Computed values

Formula, Symmetry, Case, Theory, Remark, Result
amorphous SiCN:H dielectric whose H atomic fraction is 21% (represented by Si₄₆N₃₂C₂₆H₂₈), -, "one H2O molecule, at the minimum-energy site of one simulation cell, centre 1.9 Å from the closest atom of the guest-free glass, closest contact H···H = 1.59 Å", rev-vdW-DF2 on r²SCAN+rVV10 geometries, "not checked against measurements; the glass is a bond-switching model; for the intact gas, which may also react with the glass", "E_sol (vs. free gas, < 0 if bound) -0.50 eV"
TaC (tantalum carbide), "Fm3̄m, cubic", nickel substituting for carbon, RPBE on r²SCAN geometries, not checked against measurements, "heat of solution of nickel (references: bulk Ni, diamond-phase carbon) 2.41 eV"
Ta₂N (ditantalum nitride), "P3̄1m, trigonal", "manganese substituting for nitrogen, lowest-energy inequivalent site, rich limits bounded by the elemental phases or spontaneous vacancy formation, competing compounds not considered", RPBE on r²SCAN geometries, not checked against measurements, dissolution energy of Mn from bulk Mn (Ta-rich) 3.66 eV; dissolution energy of Mn from bulk Mn (N-rich) 6.01 eV
Mo atom inserted into amorphous GeSe₂, -, "net charge +1, Fermi energy at midgap, cell average over ground-state sites", PBEsol on r²SCAN geometries, not checked against measurements; a learned potential made the glass; the guest binds to a flaw of the glass in some cells; the glass settled further in some cells, heat of solution relative to bulk Mo 0.24 eV; solution energy referenced to the isolated Mo atom -6.88 eV
Zn atom inserted into amorphous MgAl₂O₄, -, "for q = 0, averaged over cells with only the lowest-energy site of each counted", DD-PBE0 on r²SCAN geometries, not checked against measurements; a learned potential made the glass, solution energy referenced to the isolated Zn atom 0.95 eV
SiO₂ with an amorphous structure, -, "one NH3 molecule, deepest energy well in a single cell, centered 2.29 Å from the closest atom of the undisturbed matrix, with a closest contact of 1.88 Å between H and O", r²SCAN+rVV10, not checked against measurements; a learned potential made the glass, "E_sol (vs. free gas, < 0 if bound) -0.56 eV; zero-point energy (ZPE) contribution to the energy of solution 0.18 eV"
W, Im-3m, "interstitial S, most stable site, S next to 6 W, S taken from S2 gas", r²SCAN+rVV10 on rescaled r²SCAN geometries, not checked against measurements, heat of solution without zero-point correction 5.40 eV; solution energy E_sol with r²SCAN ZPE 5.46 eV
CuAl2, I4/mcm, Ir on Cu's site, r²SCAN, not checked against measurements, heat of solution of iridium (references: bulk Ir and bulk Cu) -1.66 eV
interstitial Mo atom in organosilicate glass (SiCOH) with 25% CH₂ bridges, -, "for q = 0, averaged over cells with only the lowest-energy site of each counted", r²SCAN, not checked against measurements; the glass is a bond-switching model, heat of solution relative to bulk Mo 4.67 eV; solution energy referenced to the isolated Mo atom -0.95 eV
an extra Ga atom in fluorosilicate glass (SiOF) with 7% F, -, "charge +1, Fermi level at mid-gap, mean over cells' lowest sites", HSE06 on r²SCAN geometries, not checked against measurements; the glass is a bond-switching model, solution energy referenced to the isolated Ga atom -2.06 eV
Rh atom inserted into amorphous Ta₅₀N₃₂O₁₈, -, "relaxation started from the biggest holes in the network, averaged over sites", r²SCAN, not checked against measurements; a learned potential made the glass; the glass settled further at some sites, heat of solution relative to bulk Rh -0.16 eV
an extra Cu atom in amorphous Si2N2O, -, "charge -1, Fermi level at mid-gap, mean over cells' lowest sites", r²SCAN, not checked against measurements; a learned potential made the glass; the guest binds to a flaw of the glass in some cells, heat of solution relative to bulk Cu 1.81 eV; solution energy referenced to the isolated Cu atom -2.09 eV
Al (aluminum), "Fm3̄m, cubic", "interstitial fluorine, energetically preferred site, F with 4 neighboring Al, referenced to F₂ gas", r²SCAN+rVV10 on rescaled r²SCAN geometries, not checked against measurements, heat of solution without zero-point correction -2.23 eV; solution energy E_sol with r²SCAN ZPE -2.22 eV
"interstitial Zn atom in amorphous hydrogenated silicon carbonitride, a-SiCN:H, containing 39 at.% H", -, "for q = 0, averaged over cells with only the lowest-energy site of each counted", r²SCAN+rVV10 on r²SCAN geometries, not checked against measurements; the glass is a bond-switching model, heat of solution relative to bulk Zn 0.67 eV; solution energy referenced to the isolated Zn atom -1.01 eV
"interstitial Cu atom in amorphous hydrogenated silicon carbonitride, a-SiCN:H, containing 21 at.% H", -, "net charge -1, Fermi energy at midgap, cell average over ground-state sites", DD-PBE0 on r²SCAN geometries, not checked against measurements; the glass is a bond-switching model; the guest binds to a flaw of the glass in some cells; the glass settled further in some cells, solution energy referenced to the isolated Cu atom -2.21 eV
Cu atom inserted into amorphous SiO₂, -, "net charge -1, Fermi energy at midgap, cell average over ground-state sites", r²SCAN, not checked against measurements; a learned potential made the glass, heat of solution relative to bulk Cu 4.26 eV; solution energy referenced to the isolated Cu atom 0.36 eV
hydrogenated amorphous silicon carbonitride (SiCN:H) with 39% H (modelled as Si36N22C28H54), -, "one Ne atom, at one cell's lowest site, centred 2.54 Å from the nearest atom of the undisturbed glass, closest contact Ne to H 2.55 Å", rev-vdW-DF2 on r²SCAN+rVV10 geometries, not checked against measurements; the glass is a bond-switching model, "E_sol (vs. free gas, < 0 if bound) -0.10 eV"
TiB₂ (titanium diboride), "P6/mmm, hexagonal", "H at a vacancy trap on the B sublattice, B vacancy creation plus H insertion beside 1 B, chemical potentials set by H₂ gas and pure boron", PBEsol on rescaled r²SCAN geometries, not checked against measurements, heat of solution without zero-point correction 2.95 eV; solution energy E_sol with r²SCAN ZPE 3.01 eV
Ta atom inserted into amorphous TaN, -, "relaxation started from the biggest holes in the network, averaged over sites", r²SCAN, not checked against measurements; a learned potential made the glass, heat of solution relative to bulk Ta 0.36 eV
Ti2N, P42/mnm, Cu on N's site, optB86b-vdW on r²SCAN geometries, not checked against measurements, solution energy of Cu relative to bulk Cu and N₂ 7.28 eV
HfB2, P6/mmm, "Ru on Hf's site, rich limits set by the pure elements or spontaneous vacancies, ignoring other compounds", RPBE on r²SCAN geometries, not checked against measurements; may not be converged with the cell's size, dissolution energy of Ru from bulk Ru (Hf-rich) 4.26 eV; dissolution energy of Ru from bulk Ru (B-rich) 1.32 eV
TiC (titanium carbide), "Fm3̄m, cubic", "tungsten substituting for titanium, chemical potentials bounded by the elemental phases or spontaneous vacancy formation, competing compounds not considered", PBEsol on r²SCAN geometries, not checked against measurements, dissolution energy of W from bulk W (Ti-rich) -0.42 eV; dissolution energy of W from bulk W (C-rich) -1.09 eV
TiSi, Pnma, "interstitial C, most stable site, C taken from CH4 with release of H2", RPBE on rescaled r²SCAN geometries, not checked against measurements, heat of solution without zero-point correction 3.02 eV; solution energy E_sol with r²SCAN ZPE 2.47 eV
Rb atom inserted into amorphous Al₂O₃, -, "net charge +1, Fermi energy at midgap, cell average over ground-state sites", DD-PBE0 on r²SCAN geometries, not checked against measurements; a learned potential made the glass, solution energy referenced to the isolated Rb atom -1.74 eV
organosilicate glass (SiCOH) with CH2 as a quarter of its bridges (modelled as Si32C16O48H32), -, "one He atom, at one cell's lowest site, centred 2.57 Å from the nearest atom of the undisturbed glass, closest contact He to H 2.59 Å", r²SCAN on r²SCAN+rVV10 geometries, not checked against measurements; the glass is a bond-switching model, "E_sol (vs. free gas, < 0 if bound) 0.00 eV"
organosilicate glass (SiCOH) with CH3/Si = 1 (Si₂₂C₂₂O₃₃H₆₆ model), -, "one H2O molecule, deepest energy well in a single cell, centered 1.33 Å from the closest atom of the undisturbed matrix, with a closest contact of 1.87 Å between H and O", PBE0-D3(BJ) on r²SCAN+rVV10 geometries, not checked against measurements; the glass is a bond-switching model, "E_sol (vs. free gas, < 0 if bound) -0.54 eV"
an extra Cu atom in organosilicate glass (SiCOH) with CH2 as a quarter of its bridges, -, "charge +1, Fermi level at mid-gap, mean over cells' lowest sites", HSE06 on r²SCAN geometries, not checked against measurements; the glass is a bond-switching model, solution energy referenced to the isolated Cu atom -1.08 eV
amorphous sp²-bonded BN, -, "one Ar atom, at one cell's lowest site, centred 3.15 Å from the nearest atom of the undisturbed glass, closest contact Ar to B 3.16 Å", rev-vdW-DF2 on r²SCAN+rVV10 geometries, not checked against measurements; the glass is a bond-switching model, "E_sol (vs. free gas, < 0 if bound) -0.24 eV"
Ru (ruthenium), "P6₃/mmc, hexagonal", substitutional cobalt, PBEsol on r²SCAN geometries, not checked against measurements, heat of solution of Co from bulk cobalt 0.38 eV
TiAl (titanium aluminide), "P4/mmm, tetragonal", "O at a vacancy trap on the Al sublattice, O coordination: 1 Al + 4 Ti, one Ti shifted from Ti site to Al site, includes vacancy creation, reference states: gaseous O₂ for O, pure element for removed Al", r²SCAN, "not checked against measurements; run without spin, though r2SCAN would give the crystal moments", heat of solution without zero-point correction -2.06 eV; heat of solution with zero-point correction -2.03 eV
Ta (tantalum), "Im3̄m, cubic", "interstitial oxygen, energetically preferred site, O with 6 neighboring Ta, referenced to O₂ gas", r²SCAN, this method missed its lab check on heats of solution, heat of solution without zero-point correction -4.16 eV; heat of solution with zero-point correction -4.13 eV
PSG with a 1:8 P:Si atomic ratio (modeled as Si₃₂P₄O₇₄), -, "one CH4 molecule, deepest energy well in a single cell, centered 3.27 Å from the closest atom of the undisturbed matrix, with a closest contact of 2.67 Å between H and O", PBE0-D3(BJ) on r²SCAN+rVV10 geometries, not checked against measurements; the glass is a bond-switching model, "E_sol (vs. free gas, < 0 if bound) -0.36 eV"